the (010) orthorhombic Zn<sub>3</sub>CuTe<sub>4</sub> surface [Pmn2<sub>1</sub>] was studied in GGA-PBE, where its surface energy γ equals 0.24 J m-2.

Within PBEsol, Si: silicon with 1 As added and 3 Si removed, in charge state −2, structure 53152e is found to have an E − E<sub>start</sub> of -0.80 eV.

Within r²SCAN, tetragonal Ce<sub>2</sub>N<sub>2</sub>BrCl [P4mm] is found to have a mass density of 5.91 g/cm³, a ΔE vs. competing phases of 8 meV/atom and a cohesion energy of 5.41 eV atom⁻¹.

Within r²SCAN+rVV10, orthorhombic iridium diboride [Pmmn] is found to have an average volume per atom of 9.5 Å^3/atom.

orthorhombic ScPbF<sub>7</sub> [Imma] was studied in r²SCAN, where its magnetic moment per atom equals 0.00 μB per atom.

tetragonal B4Ir4Sm [#86] was studied in r²SCAN, where its average volume per atom equals 12.8 Å^3/atom.

Within r²SCAN+rVV10, Cs2SnCl4 [Aea2] is found to have an average volume per atom of 37.0 Å^3/atom.

LuTeCl [C2/m] was studied in vdW-DF-cx, where its calculated smallest direct bandgap minus fundamental bandgap of an isolated layer equals 0.00 eV, its monolayer ionization potential equals 5.63 eV, its vacuum-level shift from one side of a freestanding layer to the other equals 0.00 eV, its calculated band gap increase from bulk to freestanding monolayer equals 0.12 eV and its net magnetic moment per unit area of a freestanding monolayer equals 0 μB per nm².